Calculated properties

Compound  System  Functional  Remark  Result
clean (0001) facet of α-phase Al2O3  ordered monolayer of the sulfonic acid C8H18O3S (R-SO3H → RSO3* + H*, R = octyl, H* on a surface anion), 5.11 molecules/nm², 1 per cell  r2SCAN+rVV10 on rev-vdW-DF2 geometries  not checked against measurements  reaction energy per molecule (from the uncoated surface and the gas, negative if favourable) -3.19 eV
bare Cu(111)  ordered monolayer of the carboxylic acid C7H6O2 (R-COOH → RCOO* + ½ H2, R = phenyl), 5.21 molecules per nm², 2 per cell  optB88-vdW on rev-vdW-DF2 geometries  not checked against measurements  reaction energy per molecule (from the uncoated surface and the gas, negative if favourable) -1.09 eV
bare monoclinic HfO2(-111)  ordered monolayer of the carboxylic acid C12H22O2 (R-COOH → RCOO* + H*, R = undec-10-enyl, H* on a surface anion), 4.58 molecules per nm², 2 per cell  rev-vdW-DF2  not checked against measurements  reaction energy per molecule (from the uncoated surface and the gas, negative if favourable) -2.80 eV; reaction energy per area (from the uncoated surface and the gas, negative if favourable) -12.8 eV/nm²